| compound | system | functional | qB(reacting Ni, TS) [e] | qB(reacting C, TS) [e] |
|---|---|---|---|---|
| adsorbate-free Cu(111) | reaction Ni(CO)4 → Ni(CO)3* + CO* (dissociative adsorption), surface supercell of 0.88 nm² | r2SCAN+rVV10 | 0.47 | 0.81 |